Simulation summary

Formula	Space group	System	Method	Result	observed
Hg₃ZnSeTe₃	Pmm2	+0.8% biaxial strain in the (001) plane	DFT (r2SCAN)	a-axis length 4.528 Å; length of lattice vector b 9.058 Å; cell length c 6.305 Å; ρ 7.249 g/cm³; average distance from each atom to its closest neighbor 2.676 Å; minimum first-shell distance around Zn 2.642 Å	-
ZnCd₄S₂Te₃	R3m	-	DFT (r2SCAN)	a-axis length 4.377 Å; cell length c 53.80 Å; ρ 5.369 g/cm³; average distance from each atom to its closest neighbor 2.598 Å	-
In₅GaAsPSb₄	Cm	-0.5% uniaxial strain along [100]	DFT (r2SCAN)	a-axis length 19.27 Å; length of lattice vector b 4.464 Å; cell length c 8.952 Å; ρ 5.481 g/cm³; average distance from each atom to its closest neighbor 2.645 Å; minimum first-shell distance around Sb 2.655 Å	-
WVS₃Se	P3m1	+1% biaxial strain in the (0001) plane	r²SCAN+D3(BJ)	a-axis length 3.237 Å; cell length c 12.28 Å; ρ 6.109 g/cm³; average distance from each atom to its closest neighbor 2.409 Å; minimum first-shell distance around V 2.370 Å; longest V–X distance (X = first-shell neighbor) 2.373 Å	-
NbO	Pm-3m	-	DFT (r2SCAN)	a-axis length 4.217 Å; ρ 7.233 g/cm³; average distance from each atom to its closest neighbor 2.109 Å; minimum first-shell distance around O 2.109 Å; longest O–X distance (X = first-shell neighbor) 2.109 Å	a = 4.203 Å, density 7.3 g/cm³ (X-ray)
PdFeOTe	P4/nmm	at 1.5 GPa	DFT (PBEsol)	a-axis length 3.856 Å; cell length c 8.227 Å; ρ 8.305 g/cm³; average distance from each atom to its closest neighbor 2.319 Å; minimum first-shell distance around Pd 2.701 Å; longest Pd–X distance (X = first-shell neighbor) 2.727 Å	-
Mg₂HfZn₃	P4/mmm	-	DFT (r2SCAN)	a-axis length 3.159 Å; cell length c 10.40 Å; ρ 6.773 g/cm³; average distance from each atom to its closest neighbor 2.819 Å	-
Sn₂SiC	P3m1	-1% uniaxial strain along [0001]	DFT (r2SCAN)	a-axis length 3.897 Å; cell length c 6.479 Å; ρ 5.407 g/cm³; average distance from each atom to its closest neighbor 2.308 Å; minimum first-shell distance around C 2.205 Å; longest C–X distance (X = first-shell neighbor) 2.335 Å	-
AgAlS₂	R-3m	-	hybrid DFT (HSE06)	a-axis length 3.538 Å; cell length c 21.83 Å; ρ 4.189 g/cm³; average distance from each atom to its closest neighbor 2.374 Å; minimum first-shell distance around S 2.363 Å; longest S–X distance (X = first-shell neighbor) 2.408 Å	AgAlS2 (chalcopyrite, I-42d): density 3.93 g/cm³ (298 K)
VIr	Cmcm	-	DFT (r2SCAN)	a-axis length 6.975 Å; length of lattice vector b 7.753 Å; cell length c 4.044 Å; ρ 14.77 g/cm³; average distance from each atom to its closest neighbor 2.526 Å	-
chalcopyrite ZnGeP2	I-42d	-	DFT (r2SCAN)	a-axis length 5.445 Å; cell length c 10.73 Å; ρ 4.177 g/cm³; average distance from each atom to its closest neighbor 2.339 Å	a = 5.465 Å, density 4.04 g/cm³ (chalcopyrite, 298 K)
Sn3PtS7Te	R3m	-	DFT (r2SCAN)	a-axis length 7.582 Å; cell length c 17.68 Å; ρ 5.112 g/cm³; average distance from each atom to its closest neighbor 2.505 Å	-